Calculated properties

We ran DFT-r2SCAN on BSe₂ in Pnma and found that its ρ is 3.39 g/cc, its decomposition energy ΔEd (compound minus competing phases) is 9 meV per atom and its cohesive energy is 3.93 eV per atom.

We ran r²SCAN+U on Sr₈Ti₅Re₃O₂₄ in P-1 and found that its net magnetization μ₀M with unconstrained spin directions is 0.02 T and its m_net per magnetic atom (spins free to rotate) is 0.27 Bohr magnetons.